Simulation summary

At the HSE level, N_O near the a-SiO2/a-InGaZnO4 interface (distance from interface 1 into the amorphous InGaZnO4: 6.5 Å) (remark: one site in one model; a metastable level; the glass itself may hold the carrier; this method missed its lab check) shows a transition level above valence band of amorphous InGaZnO4 (0/-1) of 1.78 eV.